DFT results

Compound & Case & Method & Remark & Result \\
\hline
the reaction CH3CH2I* → C2H5* + I* on Ir(111) precovered with 1.9 (Cp) per nm² & 1.61 nm² cell & optB88-vdW//rev-vdW-DF2 & the same calculation in rev-vdW-DF2 missed its lab check on clean surfaces' barriers; the layer has a lower arrangement that the search missed; further bonds break past the saddle & E$_{TS}$ − E$_{IS}$, with the adsorbed reactant as initial state 0.37 eV; reverse E$_a$ relative to isolated adsorbed products 1.64 eV \\
reaction SiHCl$_3$* → SiHCl$_2$* + Cl* on Si-terminated CoSi$_2$(111) precovered with 3.6 CO per nm² & 1.12 nm² surface supercell & rev-vdW-DF2 & this method missed its lab check on clean surfaces' barriers & E$_{TS}$ − E$_{IS}$, with the adsorbed reactant as initial state 1.27 eV; reverse E$_a$ relative to isolated adsorbed products 1.67 eV; transition-state level on the energy profile, with the gas-phase reactant as zero 0.80 eV; ΔΔE_TS (covered − clean, each vs. gas phase) 0.17 eV \\
the reaction CH3CH(CH3)OH* → CH3CH(CH2)OH* + H* on Ru(0001) precovered with 3.1 Me-amd per nm² & 1.59 nm² cell, Me-amd: N,N'-dimethylacetamidinate & r²SCAN+rVV10//rev-vdW-DF2 & the same calculation in rev-vdW-DF2 missed its lab check on clean surfaces' barriers; the barrier may be too high, as the path starts above the reactants' lowest state & E$_{TS}$ − E$_{IS}$, with the adsorbed reactant as initial state 1.15 eV; transition-state level on the energy profile, with the gas-phase reactant as zero 0.69 eV \\
the reaction SiH3Cl* → SiH2Cl* + H* on Si-terminated IrSi(011) (axes b < a < c) precovered with 19.1 Ir per nm² & 1.57 nm² cell & optB88-vdW//rev-vdW-DF2 & the same calculation in rev-vdW-DF2 missed its lab check on clean surfaces' barriers; it may split as it lands; the saddle is mainly another motion than the bond's breaking & E$_{TS}$ − E$_{IS}$, with the adsorbed reactant as initial state 0.14 eV \\
the reaction Rh(MeCp)(chd)* → Rh(MeCp)* + chd* on Rh(211) precovered with 7.9 O per nm² & 1.78 nm² cell, chd: 1,3-cyclohexadiene & rev-vdW-DF2 & this method missed its lab check on clean surfaces' barriers; the layer rearranges into a higher form than its reference, and a lower one may exist; an adsorbate's ring lies on the surface, and has nearly left its metal; the barrier may be too high, as the path starts above the reactants' lowest state; the surface itself rearranges & E$_{TS}$ − E$_{IS}$, with the adsorbed reactant as initial state 0.98 eV \\
the reaction cyclo[CH2CH2CH2CH2CHCH]* → cyclo[CH2CH2CH2CHCHCH]* + H* on Mo/Si-terminated tetragonal MoSi2(110) & - & rev-vdW-DF2 & this method missed its lab check & E$_{TS}$ − E$_{IS}$, with the adsorbed reactant as initial state 0.73 eV; transition-state level on the energy profile, with the gas-phase reactant as zero -0.63 eV \\
the reaction CoCl2* → CoCl* + Cl* on Al/Co-terminated CoAl(110) precovered with 6.6 Cl per nm² & 0.91 nm² cell & RPBE//rev-vdW-DF2 & the saddle has no imaginary mode on a rigid slab & E$_{TS}$ − E$_{IS}$, with the adsorbed reactant as initial state 0.50 eV; reverse E$_a$ relative to isolated adsorbed products 0.39 eV; transition-state level on the energy profile, with the gas-phase reactant as zero -0.13 eV \\
*CH$_3$N(CH)CH$_2$ → *CH$_3$NCH$_2$ + *CH on the Al-terminated (100) facet of NiAl & - & rev-vdW-DF2 & this method missed its lab check & E$_{TS}$ − E$_{IS}$, with the adsorbed reactant as initial state 1.14 eV \\
the reaction RuCl2(CO)3* → RuCl(CO)3* + Cl* on Ru/Si-terminated CsCl-type RuSi(110) precovered with 3.1 N(CH3)2 per nm² & 0.97 nm² cell & optB88-vdW//rev-vdW-DF2 & the same calculation in rev-vdW-DF2 missed its lab check on clean surfaces' barriers; the surface itself rearranges; the barrier may be too high, as the path starts above the reactants' lowest state & E$_{TS}$ − E$_{IS}$, with the adsorbed reactant as initial state 1.13 eV \\
splitting of surface-bound CH$_3$C(CH$_3$)N into surface-bound CH$_3$C(CH$_2$)N and one hydrogen adatom on the nickel/silicon-terminated (010) face of NiSi (b the shortest axis, c the longest) & - & optB88-vdW//rev-vdW-DF2 & the same calculation in rev-vdW-DF2 missed its lab check & E$_{TS}$ − E$_{IS}$, with the adsorbed reactant as initial state 0.79 eV \\
reaction Al(CH3)2(Cp)* → Al(CH3)(Cp)* + CH3* on Al/Cu-terminated η2-CuAl(001) (axes b < c < a) & - & rev-vdW-DF2 & this method missed its lab check & E$_{TS}$ − E$_{IS}$, with the adsorbed reactant as initial state 0.08 eV; transition-state level on the energy profile, with the gas-phase reactant as zero -1.46 eV \\
the reaction Al(CH3)2Cl* → Al(CH3)Cl* + CH3* on Al-terminated RuAl(100) precovered with 2.5 acac per nm² & 1.61 nm² cell, acac: acetylacetonate & r²SCAN+rVV10//rev-vdW-DF2 & the same calculation in rev-vdW-DF2 missed its lab check on clean surfaces' barriers; the saddle has no imaginary mode on a rigid slab & E$_{TS}$ − E$_{IS}$, with the adsorbed reactant as initial state 1.11 eV \\
Ti(CH$_3$CH(CH$_3$)O)4* -> Ti(CH$_3$CH(CH$_3$)O)3* + CH$_3$CH(CH$_3$)O* on Si-terminated C54-TiSi$_2$(111) with 4.4×10¹⁴ I cm⁻² preadsorbed & 1.82 nm² surface supercell & optB88-vdW//rev-vdW-DF2 & the same calculation in rev-vdW-DF2 missed its lab check on clean surfaces' barriers; the surface itself rearranges; the layer rearranges into a higher form than its reference, and a lower one may exist; only an estimate, as no saddle converged & E$_{TS}$ − E$_{IS}$, with the adsorbed reactant as initial state 0.66 eV \\
BH$_3$* dissociation to BH$_2$* + H* on N(CH$_3$)$_2$/Mo(321) with 3.6 N(CH$_3$)$_2$ species/nm² & 1.11 nm² surface supercell & r²SCAN+rVV10//rev-vdW-DF2 & the same calculation in rev-vdW-DF2 missed its lab check on clean surfaces' barriers & E$_{TS}$ − E$_{IS}$, with the adsorbed reactant as initial state 0.01 eV; ΔΔE_TS (covered − clean, each vs. gas phase) 0.17 eV \\
reaction cyclo[CH2CH2CH2CHCHCH]* → chd* + H* on Si/Ti-terminated Ti5Si3(0001) & chd: 1,3-cyclohexadiene & optB88-vdW//rev-vdW-DF2 & the same calculation in rev-vdW-DF2 missed its lab check; the program warned about an electronic state & E$_{TS}$ − E$_{IS}$, with the adsorbed reactant as initial state 0.69 eV \\
dissociation of H from adsorbed BHOC(CH$_3$)(CHC(CH$_3$)(O)), leaving BOC(CH$_3$)(CHC(CH$_3$)(O))* with H* also adsorbed, at Pt(111) & - & optB88-vdW//rev-vdW-DF2 & the same calculation in rev-vdW-DF2 missed its lab check; the saddle has no imaginary mode on a rigid slab & E$_{TS}$ − E$_{IS}$, with the adsorbed reactant as initial state 0.11 eV \\
reaction Si2H6* → 2 SiH3* on Co/Si-terminated CoSi(100) precovered with 1.3 iPr-amd per nm² & 1.56 nm² cell, iPr-amd: N,N'-diisopropylacetamidinate & r²SCAN+rVV10//rev-vdW-DF2 & the same calculation in rev-vdW-DF2 missed its lab check on clean surfaces' barriers; it may split as it lands; the barrier may be too high, as the path starts above the reactants' lowest state; the slab's lower magnetic state isn't used & E$_{TS}$ − E$_{IS}$, with the adsorbed reactant as initial state 1.22 eV \\
conversion of Ta(CH$_3$O)$_5$(NH$_3$)* to Ta(CH$_3$OH)(CH$_3$O)$_4$(NH$_2$)* on N-terminated ε-TaN(10$\bar{1}$1) & - & optB88-vdW//rev-vdW-DF2 & the same calculation in rev-vdW-DF2 missed its lab check; the barrier may be too low, as DFT didn't follow the whole path; a much lower path may exist & E$_{TS}$ − E$_{IS}$, with the adsorbed reactant as initial state 1.95 eV \\
Al(N(CH$_3$)$_2$)2Cl* → Al(N(CH$_3$)$_2$)Cl* + N(CH$_3$)$_2$* on the Al-terminated Ni$_2$Al$_3$(10$\bar{1}$1) surface & - & optB88-vdW//rev-vdW-DF2 & the same calculation in rev-vdW-DF2 missed its lab check & E$_{TS}$ − E$_{IS}$, with the adsorbed reactant as initial state 0.98 eV; transition-state level on the energy profile, with the gas-phase reactant as zero -2.51 eV \\
reaction SiHF$_3$* → SiHF$_2$* + F* on Si-terminated ZrSi$_2$(021) (axes c < a < b) & - & optB88-vdW//rev-vdW-DF2 & the same calculation in rev-vdW-DF2 missed its lab check; DFT didn't follow the whole path & E$_{TS}$ − E$_{IS}$, with the adsorbed reactant as initial state 0.49 eV; transition-state level on the energy profile, with the gas-phase reactant as zero 0.21 eV \\
CH$_3$CH$_2$CH$_2$C* → CH$_3$CH$_2$CHC* + H*, Al/Cu-terminated θ-CuAl$_2$(101) & - & r²SCAN+rVV10//rev-vdW-DF2 & the same calculation in rev-vdW-DF2 missed its lab check & E$_{TS}$ − E$_{IS}$, with the adsorbed reactant as initial state 0.82 eV \\